Simulation summary

Calculations on Mn₃Pt [#194] with GGA-PBEsol yield an energy of formation of -0.24 eV/atom. Calculations on Bi₄S₄Br₂ICl [#42] with r2SCAN+D3(BJ) yield a calculated band gap of 1.71 eV. With PET-OMat-S (machine-learned potential), we obtain for Ti₂CuGe [#123] ((001) biaxial strain, ε∥ = +1%, ε⊥ = 0) (remark: without LO-TO splitting) a top optical phonon of 301 cm-1. Calculations on InGeBi [#8] with optB88-vdW yield a density of states within about 0.2 eV of the Fermi level of 0.542 states/eV per atom and a mean Fermi velocity of 9.873 10⁵ m/s. With HSE, we obtain for RbLiWO4 [I-4] (-3.6% uniaxial strain along [001], other dimensions held) a calculated smallest direct gap of 6.549 eV. With DFT-LDA, we obtain for CaYPt₂ [#123] (uniaxial ε_[001] = +1.5%, ε⊥ = 0) a lowest optical phonon at the zone centre (negative if imaginary) of 75.05 cm⁻¹. With GGA-PBEsol, we obtain for CaScAu₂Ga₂ [#164] an energy of formation of -0.78 eV/atom. Calculations on AuRh [#187] (using the IrRh cell parameters) with r²SCAN yield a lowest optical phonon at the zone centre (negative if imaginary) of 111.7 cm⁻¹. Calculations on HfZrTiSe₆ [#149] (under 2 GPa pressure) with rVV10 yield a density of states within about 0.2 eV of the Fermi level of 0.198 states/eV per atom. Calculations on TiTaMnNi [#216] with r²SCAN yield a lattice constant a of 6.027 Å, a density of 10.39 g/cm³, a mean distance to the nearest neighbour of 2.610 Å, a shortest distance from Ti to its first shell of neighbours of 2.610 Å and a longest distance from Ti to its first shell of neighbours of 2.610 Å. Calculations on Al₄SiGe₃O₁₄ [#166] with r²SCAN yield an energy of formation of -2.32 eV/atom. Calculations on CdSiN₂ [#122] with HSE yield a calculated band gap of 3.05 eV. Calculations on NaIn₂I₃ [#71] with r²SCAN yield a lowest optical phonon at the zone centre (negative if imaginary) of 12.90 cm⁻¹, a mean electronic relative permittivity of 5.471 and a long-wavelength refractive index (mean over directions) of 2.339. With AK13, we obtain for In₄Ga₃AlP₈ [#115] a hole mass (harmonic mean over directions) of 0.317 m_e. Calculations on famatinite (Cu₃SbS₄) with HSE (remark: doubtful) yield a calculated band gap of 0.82 eV. Experiment gives it a band gap of 0.74 eV (famatinite, 298 K). With HSE, we obtain for AgBiOSe [#129] (biaxial ε∥ = +1.5%, (110) plane) a lattice constant a of 4.006 Å, a lattice constant c of 9.655 Å, a density of 8.830 g/cm³, a mean distance to the nearest neighbour of 2.567 Å, a shortest distance from Bi to its first shell of neighbours of 2.345 Å and a longest distance from Bi to its first shell of neighbours of 2.345 Å.